Calculated properties

## AlTa3C2 MAX phase, dilute Ba impurity
r²SCAN results
heat of solution of Ba: 5.66 eV
heat of solution of Ba at saturation: 5.86 eV
change of volume by one atom of Ba: 14.4 Å³